Calculated properties

Formula & Space group & Case & Method & E_f [eV] \\
\hline
K5Ba3Bi4Hf4O24 & P-43m, No. 215 & V(O)[0], at the O-rich extreme & LDA & 0.8 \\
Ir15Ga16 & Fm-3m, No. 225 & V(Ir)[0], at the Ir-rich extreme & r²SCAN & 0.2 \\